SiSnGe2O8 [Imm2] / PET-MAD-S 1.6 (machine-learned potential) / lowest optical phonon frequency at Γ (imaginary shown as negative) 139.5 cm^-1 / κl,avg (300 K) 19.09 W/mK / mean phonon thermal conductivity κph at 300 K, excluding phonon-isotope scattering 19.78 W/mK
BaCdOSe [P63mc], -0.75% biaxial strain in the (0001) plane / r2SCAN+D4 / lowest optical phonon frequency at Γ (imaginary shown as negative) 43.38 cm^-1 / ε∞ (isotropic average) 4.937 / n∞ (orientational average) 2.222 / signed birefringence (nε − nω) -0.209
fluorine (F) [Cmce], at 2 gigapascals / HSE06+D3 / theoretical energy gap 6.38 eV
La-Ir-Pt compound LaIr3Pt2 [P6/mmm] / PET-OMat-S (machine-learned potential) / Voigt–Reuss–Hill shear modulus 83.03 GPa / Young's modulus (Voigt–Reuss–Hill average) 218.7 GPa / C11 285.7 GPa / C12 150.9 GPa / C13 137.1 GPa / C33 384.6 GPa